{"compound": "Sn2Ge2STe2Se", "space_group": "Pm", "method": "rev-vdW-DF2", "volume [Å^3/atom]": 28.9}
{"compound": "orthorhombic ScTaN₂O", "space_group": "Ima2", "method": "DSH+SOC", "calculated E_g [eV]": 2.10}
{"compound": "tetragonal titanium orthosilicate", "space_group": "I4̄", "system": "+3% biaxial strain in (001), no Poisson relaxation", "method": "G0W0+BSE", "E_b^exc of the direct-exciton ground state [eV]": 2.253, "E_X (lowest bright state) [eV]": 5.552, "n at 589 nm including e–h interaction": 1.612}
{"compound": "La2S3", "space_group": "R-3", "method": "WC", "calculated direct band gap [eV]": 2.502, "lab value": "La2S3 (γ, Th3P4-defect structure, I-43d): optical gap = 2.9 eV"}
{"compound": "monoclinic Sb₄Se₄ICl₃", "space_group": "Cm", "method": "r2SCAN+D3(BJ)", "formation energy per atom [eV atom⁻¹]": -0.56}
{"compound": "cubic MnCoNiIn", "space_group": "F4̄3m", "method": "PBEsol", "B_0 [GPa]": 167}
{"compound": "orthorhombic Cs₃Li₂Br₅", "space_group": "Imm2", "method": "PET-OMAD-S (machine-learned potential)", "formation energy per atom [eV atom⁻¹]": -1.80}
{"compound": "ScZrP2", "space_group": "P4/mmm", "method": "r2SCAN", "bulk resistivity at room temperature [uOhm cm]": 18.9}
{"compound": "tetragonal BaPb₃O₄", "space_group": "I4mm", "system": "under uniaxial strain of +1.5% in the [100] direction, other dimensions fixed", "method": "HSE06", "calculated E_g [eV]": 2.76}
{"compound": "monoclinic Pb₃Sn₃SeS₅", "space_group": "Cm", "system": "under biaxial strain of +0.75% in the (100) plane", "method": "LDA", "volume [Å^3/atom]": 25.2}
{"compound": "B19 VPt", "method": "LDA", "avg. Fermi velocity v_F [10⁵ m/s]": 3.402}
{"compound": "monoclinic Sc₃Tl₂InS₆", "space_group": "C2/m", "method": "r2SCAN", "remark": "doubtful", "electron band mass [m_e]": 0.83}
{"compound": "SnZrICl5", "space_group": "P1", "method": "PBEsol", "formation energy per atom [eV atom⁻¹]": -1.45}
{"compound": "orthorhombic SrZn₂GaSn", "space_group": "Imm2", "method": "r2SCAN", "volume [Å^3/atom]": 22.0}
{"compound": "Ta2NbVS8", "space_group": "Pmm2", "method": "HSE06+D3(BJ)", "electronic density of states near the Fermi level (within about 0.4 eV) [states/eV per atom]": 0.148, "spin polarisation in the vicinity of the Fermi level [%]": 7.23, "maximum local spin moment [Bohr magnetons]": 1.460}
{"compound": "trigonal tin diiodide", "space_group": "P3m1", "system": "under +3.38% shear between [0001] and [11̄00]", "method": "DD-RSH-CAM", "calculated E_g [eV]": 2.62, "lab value": "unstrained SnI2 (C2/m): band gap = 2.4 eV"}